{"compound": "LiMgGe", "space_group": "Pmmn", "system": "wavelength: 250, thickness: 10", "method": "PBEsol, from the optical spectrum", "ħω_p (Drude) [eV]": 5.44}
{"compound": "InBr (indium(I) bromide)", "space_group": "Cmcm, No. 63", "method": "vdW-DF-cx", "volumetric mass density [g/cm3]": 5.26, "energy relative to competing phases [meV per atom]": -31, "measured": "density = 4.96 g/cm³ (orthorhombic, 298 K)"}
{"compound": "ZrTe3 (zirconium tritelluride)", "space_group": "P21/m, No. 11", "method": "optB86b-vdW", "net spin moment [Bohr magnetons per atom]": 0.00}
{"compound": "AcTeBr", "space_group": "Pmmn, No. 59", "method": "r2SCAN with independent particles and HSE06's gap, at 589 nm", "birefringence at 589 nm (if below the direct band gap)": 0.342, "refractive index at 589 nm (for photon energies below the direct gap)": 2.34}
{"compound": "CaCu2Al2", "space_group": "I4/mmm, No. 139", "method": "DFT-PBEsol", "ΔH_f [eV per atom]": -0.27}
{"compound": "Lu4PtTe4", "space_group": "P-43m, No. 215", "method": "r2SCAN+rVV10", "mean atomic volume [A^3/atom]": 27.0}
{"compound": "SiP2OF2", "space_group": "P-1", "method": "an independent-particle absorption spectrum (r2SCAN+rVV10, shifted to HSE06's gap)", "birefringence (λ = 589 nm)": 0.527, "refractive index at 589 nm": 2.46, "calculated absorption onset relative to the band gap [eV]": 0.10}
{"compound": "Na2SrZn", "space_group": "P4mm", "method": "DFT (r2SCAN)", "net spin moment [Bohr magnetons per atom]": 0.00}
{"compound": "ZrSeS", "space_group": "P3m1, No. 156", "system": "temperature: 300, bands: hse06, carriers: electrons, doping: 19", "method": "AMSET (r2SCAN's bands fitted to HSE06's, with spin-orbit coupling)", "S (AMSET, n_e = 10¹⁹ cm⁻³, T = 300 K) [μV K⁻¹]": -341, "peak n-type thermoelectric power factor S²σ at 300 K from AMSET [μW/(cm K²)]": 33.2, "peak n-type ZT at 300 K with an assumed lattice thermal conductivity": 0.59}
{"compound": "B2 YCd", "method": "DFT (r2SCAN)", "volumetric mass density [g/cm3]": 6.40, "energy relative to competing phases [meV per atom]": -63, "cohesive energy per atom [eV per atom]": 2.99, "D(E_F) [per eV per atom]": 0.82}
{"compound": "ε-tantalum mononitride", "space_group": "P-62m, No. 189", "method": "r2SCAN, from the optical spectrum", "ħω_p (Drude) [eV]": 3.24}
{"compound": "Ba2Mg3SiAs2", "space_group": "P63/mmc", "method": "r2SCAN+rVV10", "calculated VBM–CBM gap [eV]": 0.44}
{"compound": "Na8Sb2S9", "space_group": "P-3m1, No. 164", "method": "DFT (r2SCAN)", "net spin moment [Bohr magnetons per atom]": 0.00}
{"compound": "AuGe2Te3", "space_group": "P-3m1, No. 164", "method": "DFT (r2SCAN)", "volumetric mass density [g/cm3]": 7.95, "cohesive energy per atom [eV per atom]": 2.99, "D(E_F) [per eV per atom]": 0.345}
{"compound": "Cs2HfI6 (caesium hafnium iodide)", "space_group": "P-3m1, No. 164", "method": "DFT (r2SCAN)", "dn_avg/dP [10⁻³ per GPa]": 130.48, "highest AO figure of merit for longitudinal acoustic waves [10⁻¹⁵ s³/kg]": 616.31, "maximum n⁷p²/(ρv) for Brillouin scattering [10⁻⁹ m² s/kg]": 1740.1}
{"compound": "H2Si2O", "space_group": "Pmmn", "method": "hybrid DFT (HSE06)", "calculated minimum direct band gap [eV]": 1.54}
{"compound": "SrSi(PO4)2", "space_group": "C2/m, No. 12", "method": "DFT (r2SCAN)", "net spin moment [Bohr magnetons per atom]": 0.00}
{"compound": "rock-salt scandium monocarbide", "method": "anisotropic Eliashberg theory in PBEsol", "T_c (aniso. Eliashberg) [K]": 8.0}
{"compound": "Sc3AuBe3Si2", "space_group": "Cmcm, No. 63", "method": "DFT (r2SCAN)", "volumetric mass density [g/cm3]": 5.00, "energy relative to competing phases [meV per atom]": 56, "cohesive energy per atom [eV per atom]": 4.60, "D(E_F) [per eV per atom]": 0.41}
{"compound": "Pd3Cd", "space_group": "I4/mmm, No. 139", "method": "DFT (r2SCAN)", "ΔH_f [eV per atom]": -0.29}
{"compound": "TiSi17N24", "space_group": "Pm, No. 6", "method": "hybrid DFT (HSE06)", "calculated VBM–CBM gap [eV]": 4.02}
{"compound": "NaDyPb2", "space_group": "I4/mmm", "method": "DFT (r2SCAN)", "volumetric mass density [g/cm3]": 9.14, "D(E_F) [per eV per atom]": 0.344}
{"compound": "Ba2PdZn", "space_group": "Amm2, No. 38", "method": "isotropic Eliashberg theory in PBEsol", "superconducting transition temperature from isotropic Eliashberg theory [K]": 0.0}
{"compound": "LiMg2Au", "space_group": "F-43m, No. 216", "method": "r2SCAN, for the best-conducting or the mean polarisation", "lowest plasmon energy for the most conductive or the average polarisation [eV]": 8.94}